Crystal  System  Theory  Remark  Result
amorphous HfO2 with 6.7 OH per nm²  1-octanethiol adsorbed, 2.39 nm² cell  r2SCAN+rVV10  one patch of a glass that a learned potential made  closest approach of the molecule's S to any surface Hf atom 2.94 angstrom; net QTAIM (Bader) charge of the adsorbed species 0.03 e
amorphous SiO2 film surface with an areal OH density of 4.1/nm²  reaction O-H* + HfCl4 → O-HfCl3* + HCl at a full inhibitor layer of benzoic acid (bound by PhCOOH + OH* → C7H5O2* + H2O; 3.4 per nm²), 1.45 nm² surface unit cell  r2SCAN+rVV10  not checked against measurements; one patch of a glass that a learned potential made; the slab has a lower form  energy of the transition state with respect to the separated reactants 0.92 eV; reaction barrier from the adsorbed state 1.93 eV; ΔETS = ETS(with inhibitor) − ETS(without inhibitor), best site on each surface 1.65 eV; reaction energy with the products still adsorbed, referenced to the separated reactants 0.86 eV; E(separated products) − E(separated reactants) 0.51 eV
clean (0001) surface of ruthenium  reaction [C4H11O3Si]H* + Ru(EtCp)2 → [C4H11O3Si]Ru(EtCp)* + EtCpH (Ru(EtCp)2 = bis(ethylcyclopentadienyl)ruthenium) at a full inhibitor layer of butyltrihydroxysilane (bound by Si(nBu)(OH)3 → SiC4H11O3* + ½ H2; 5.1 per nm²), 10 Pa gas pressure, 1.57 nm² cell  transition-state theory on rev-vdW-DF2//r2SCAN+rVV10  not checked against measurements; from a constrained structure, not a true saddle; the final products' energy is unknown; with estimated vibrations  log10 of the site-normalised net rate (s⁻¹) at 150 °C, parallel reactions not considered -53.7; log10 of the site-normalised net rate (s⁻¹) at 250 °C, parallel reactions not considered -43.8; log10 of the site-normalised net rate (s⁻¹) at 350 °C, parallel reactions not considered -37.0
TiN (100), bare  reaction TiI4 → TiI3* + I* at a full inhibitor layer of aniline (bound by aniline → C6H6N* + ½ H2; 4.5 per nm²), less one molecule per cell,, 1.78 nm² surface unit cell  r2SCAN+rVV10  not checked against measurements  reaction energy with the products still adsorbed, referenced to the separated reactants -1.18 eV